| formula | case | functional | remark | result |
|---|---|---|---|---|
| O diffusion from a deeper to a shallower site at Al/Co-terminated CoAl(110) | the most weakly bound atom of an adsorbed layer of 4.4 O atoms/nm² (3 per cell), with the others left on the surface, from its most stable site up to 2.15 Å deep to that on the surface | rev-vdW-DF2 | not checked against measurements; a lower route may have been missed; the saddle leads to a state with another adatom moved | overall barrier (without zero-point energy) 0.55 eV; zero-point correction to the barrier -0.01 eV; rate prefactor (300 °C) 5.2e+12 s⁻¹ |
| bulkward diffusion of F at RuSi(110) with the CsCl structure (Ru/Si termination) | 1.4 F atoms/nm², from its most stable site up to 2.15 Å deep to that 2.15 to 4.3 Å deep | rev-vdW-DF2 | not checked against measurements; the shallow and deep sites lie at nearly one depth; a host atom moved far off its site; metastable, as a structure with a displaced host atom lies lower | overall barrier (without zero-point energy) 0.04 eV |
| InF3 surface with (01-12) orientation | ligand transfer F* + SiCl4 → Cl* + SiFCl3, which hands Cl to a top In atom (originally bonded to 6 F; already with 1 Cl in place of as many F), 1.17 nm² cell | HSE06-D3(BJ)//r²SCAN+rVV10 | r2SCAN+rVV10 missed its lab check on barriers; a lower path may exist; other bonds change too; the product has a lower form | overall barrier (largest rise from any state to a later one, desorption included) 0.88 eV |
| outward diffusion of O at the Al/Ru-terminated RuAl(110) surface | the most weakly bound atom of an adsorbed layer of 5.3 O atoms/nm² (4 per cell), with the others left on the surface, from its most stable site up to 2.15 Å deep to that on the surface | r²SCAN+rVV10 on rescaled rev-vdW-DF2 geometries | not checked against measurements; the slab may have a lower magnetic state | overall barrier (without zero-point energy) 0.14 eV |